DFT results

We ran DFT-PBEsol on an ordered In0.5Al0.5As0.25Sb0.75(010) slab (space group P1) (6.6 Å film) and found that its surface energy is 0.55 J/m2.
When an ordered In0.75Al0.25Sb(100) slab (space group C2/m) (7.0 Å film) is calculated with SevenNet-l3i5 (machine-learned potential), the surface energy is 0.39 J/m2.